Calculated properties

r2SCAN+rVV10 gives CeGdH2Br4 (P-6m2) a principal EFG component Vzz at the Gd site of 9.83 ×10²¹ V/m², a Gd quadrupolar asymmetry parameter ηQ of 0.06, a size of the Gd NMR quadrupolar coupling CQ of 302 MHz and a highest pure quadrupole resonance frequency of gadolinium of 151 MHz.
r2SCAN predicts that SrIn₂Ga (#38) has a principal EFG component Vzz at the Ga site of 1.38 ×10²¹ V/m², a Ga quadrupolar asymmetry parameter ηQ of 0.47, a size of the Ga NMR quadrupolar coupling CQ of 5.71 MHz and a highest pure quadrupole resonance frequency of gallium of 2.95 MHz.